Simulation summary

Calculations on the tantalum niobium carbide Ta2NbC3 [P-3m1] with SevenNet-0 (machine-learned potential) (remark: without LO-TO splitting) yield a highest zone-center phonon frequency of 580 cm-1.